{"formula": "ScCu5Ga7", "sg": "Imm2", "xc": "r²SCAN", "resistivity × MFP, worst axis [×10⁻¹⁶ Ω m²]": 18.1}